Simulation summary

Within DD-r²SCANH, monoclinic MgV₂O₆ (C2/m) is found to have a lowest direct band-to-band transition energy minus band gap in DD-r2SCANH of 0.14 eV.